Calculated properties

La<sub>2</sub>Ni<sub>3</sub>GaSi<sub>4</sub> (P-4m2, No. 115) was studied in r2SCAN, where its zz component of the La electric-field-gradient tensor in its principal axis system equals 6.30 ×10²¹ V/m², its lanthanum electric field gradient (EFG) asymmetry parameter equals 0.79, its absolute value of eQV_zz/h at the lanthanum nucleus equals 31.4 MHz, its highest zero-field quadrupole resonance frequency of the La nuclei equals 6.28 MHz, its zz component of the Ga electric-field-gradient tensor in its principal axis system equals -4.94 ×10²¹ V/m² and its gallium electric field gradient (EFG) asymmetry parameter equals 0.00.
Within r2SCAN+rVV10, Sr<sub>2</sub>GeSbTe<sub>5</sub> (Cmc2<sub>1</sub>, No. 36) is found to have a Te 5s electron count per atom (filled states) of 1.8, a centre of gravity of the occupied Te 5s states with respect to the Fermi energy of -11.48 eV, a Te 5p electron count per atom (filled states) of 4.7 and a centre of gravity of the occupied Te 5p states with respect to the Fermi energy of -2.92 eV.
SrZnAs<sub>2</sub> (Pnma, No. 62) was studied in r2SCAN, where its real part of the dielectric function at 633 nm equals 12 and its absorptive part ε<sub>2</sub> of the complex permittivity for 633 nm light equals 5.0.
BaZrN<sub>2</sub> (P4/nmm, No. 129) was studied in r2SCAN, where its elastic tensor component C<sub>11</sub> equals 162 GPa, its elastic tensor component C<sub>12</sub> equals 118 GPa, its elastic tensor component C<sub>13</sub> equals 72.9 GPa, its elastic tensor component C<sub>33</sub> equals 137 GPa, its elastic tensor component C<sub>44</sub> equals 36.1 GPa and its elastic tensor component C<sub>66</sub> equals 102 GPa.
Rb2Mg5P4 (Cmcm) was studied in r2SCAN + spin-orbit coupling, where its spin-splitting energy ΔE (VB) equals 0.00 meV, its VB spin-splitting coefficient α equals 0.00 eV Å, its energy separation of the spin-split conduction bands equals 0.00 meV and its spin-splitting coefficient α<sub>CB</sub> equals 0.00 eV Å.
CsCl-type YbCd was studied in r2SCAN, where its real part of the dielectric function at 633 nm equals -4.0 and its absorptive part ε<sub>2</sub> of the complex permittivity for 633 nm light equals 8.8.
ZnO (Pnma) was studied in r2SCAN shifted to the HSE06 gap, where its refractive index extrapolated to infinite wavelength equals 1.93, its high-frequency dielectric constant equals 3.72, its refractive index at a wavelength of 589 nm equals 2.02, its Δn (long-wavelength limit) equals 0.029, its double refraction for 589 nm light equals 0.060 and its absorption threshold for vertical transitions at α = 1 μm⁻¹ equals 2.60 eV. When ZnO (P63mc) is measured, the refractive index is 2.1 (at 550 nm, transparent contact layer material) and the electronic permittivity is 3.7 (optical frequencies). When ZnO (hexagonal, P63mc) is measured, the size of the birefringence is 0.016 (at 589 nm).
Within HSE06, Sr(OH)I·4H2O (P-1) is found to have a calculated min. direct gap of 4.62 eV, a calculated energy gap including spin-orbit interaction of 4.46 eV and a calculated minimum direct band gap with spin-orbit coupling of 4.46 eV.
Within HSE06, Ba<sub>3</sub>Bi<sub>2</sub>WO<sub>9</sub> (P-3c1, No. 165) is found to have a calculated min. direct gap of 2.76 eV, a calculated energy gap including spin-orbit interaction of 1.89 eV and a calculated minimum direct band gap with spin-orbit coupling of 1.89 eV.
AgCu2F8 (I222) was studied in r2SCAN, where its average net Bader charge per Ag atom equals 1.37 e, its average net Bader charge per Cu atom equals 1.60 e and its average net Bader charge per F atom equals -0.57 e.
Within r2SCAN, Nb4CrRu3 (P4/mmm) is found to have a μ<sub>0M</sub> of 0.053 T and a spin polarization P at the Fermi energy of 37 %.
Within r2SCAN, Sc<sub>6</sub>NiAg<sub>2</sub> (Amm2, No. 38) is found to have a Sc 3d partial density of states at the Fermi level per eV per Sc atom of 1.13, a Ni 3d partial density of states at the Fermi level per eV per Ni atom of 0.26 and an Ag 4d partial density of states at the Fermi level per eV per Ag atom of 0.055.
Within r2SCAN, CsK2AsS4 (I-42m) is found to have a r2SCAN band gap without spin-orbit coupling of 2.49 eV.
Mg<sub>2</sub>RhIn<sub>3</sub> (Pmma, No. 51) was studied in r2SCAN, where its energy width ΔE of the hyperbolic window equals 0.00 eV and its average interband dielectric loss factor ε″ over the 800–2500 nm band equals 34.
Within r2SCAN, Y<sub>6</sub>Pt<sub>2</sub>Se<sub>3</sub>S (C2/m, No. 12) is found to have an absorptive part of the interband relative permittivity at 0.5 eV of 42, an absorptive part of the interband relative permittivity at 0.75 eV of 29, an absorptive part of the interband relative permittivity at 1 eV of 18, an absorptive part of the interband relative permittivity at 1.25 eV of 11, an absorptive part of the interband relative permittivity at 1.5 eV of 5.2 and an absorptive part of the interband relative permittivity at 2 eV of 3.9.
SrCa3S4 (P4/mmm) was studied in r2SCAN, where its G-modulus equals 40.4 GPa, its Young's modulus equals 98.5 GPa, its Poisson's ratio (μ) equals 0.22, its theoretical density equals 2.87 g/cc, its bulk modulus B equals 58.4 GPa and its universal anisotropy index A^U equals 0.29.
HfSnS<sub>4</sub> (C2/m, No. 12) was studied in r2SCAN+rVV10, where its bulk modulus B equals 36 GPa.
Within r2SCAN, Sr2ScZrO6 (C2/m) is found to have a d ln M/d ln V of 0.40 and a bulk modulus B of 138 GPa.
Within HSE06, KCu<sub>2</sub>InCl<sub>8</sub> (P-1, No. 2) is found to have a calculated min. direct gap of 2.91 eV.
Within r2SCAN shifted to the HSE06 gap, Cu6Hg3As4S12 (R3) is found to have a calculated absorption edge offset above E<sub>g</sub> of 0.03 eV, an absorption threshold for vertical transitions at α = 10 μm⁻¹ of 1.94 eV, a direct absorption coefficient at 589 nm of 13 per μm and a theoretical maximum power conversion efficiency of a 0.5 μm thick solar cell from direct absorption of 31.8 %.
Rb<sub>3</sub>SiPo<sub>3</sub> (C2/m, No. 12) was studied in r2SCAN+rVV10, where its average net Bader charge per Rb atom equals 0.77 e, its average net Bader charge per Si atom equals 0.40 e and its average net Bader charge per Po atom equals -0.90 e.
CrV<sub>3</sub>Sb<sub>2</sub>(PO<sub>4</sub>)<sub>6</sub> (P1, No. 1) was studied in r2SCAN+U, where its average Bader volume per Cr atom equals 7.7 Å^3, its average Bader volume per V atom equals 7.9 Å^3, its average Bader volume per Sb atom equals 19.9 Å^3, its average Bader volume per P atom equals 2.9 Å^3 and its average Bader volume per O atom equals 15.5 Å^3.
Sr<sub>2</sub>ZnIn<sub>3</sub> (Cm, No. 8) was studied in r2SCAN, where its intensity reflection coefficient at 450 nm equals 59 %, its intensity reflection coefficient at 550 nm equals 61 %, its intensity reflection coefficient at 633 nm equals 58 % and its intensity reflection coefficient at 650 nm equals 58 %.
Li2SrGeO4 (P3121) was studied in HSE06, where its calculated min. direct gap equals 5.79 eV and its calculated energy gap including spin-orbit interaction equals 5.79 eV.